Computed values

[r²SCAN] Au7Ga3 in P63mc: reflectance at 450 nm = 66 %, reflectance at 550 nm = 70 %, reflectance at 633 nm = 71 %, reflectance at 650 nm = 71 %
[r²SCAN] SrAg3Au in Cmcm: lightness (L*) = 86, color coordinate a* = -4, colour coordinate b* = 8, C* (CIELAB color) = 9